First-principles data

With an optimally tuned hybrid with spin-orbit coupling, we obtain for AlCuTe2 in #122 a theoretical energy gap of 2.15 eV. In the lab, it shows a band gap of 2.06 eV.
With r2SCAN0, we obtain for Sn8Ge7VF48 in Fmmm a theoretical energy gap of 3.72 eV.
With r2SCAN, we obtain for FeO6RhSr3 in #167 a theoretical energy gap of 1.21 eV.
Calculations on Ruddlesden-Popper Ba2O4Zr in #139 with r2SCAN0 yield a theoretical energy gap of 5.78 eV.
Calculations on O5RbY3 in #62 with HSE06 yield a theoretical energy gap of 5.25 eV.
With r2SCAN, we obtain for MgZr63 in #229 a theoretical energy gap of 0.00 eV.
Calculations on Y12Zr12ON18 in C2/m (no spin) with r2SCAN yield a theoretical energy gap of 0.00 eV.
With DD-RSH-CAM with spin-orbit coupling, we obtain for GaSe2 in P-1 a theoretical energy gap of 1.75 eV.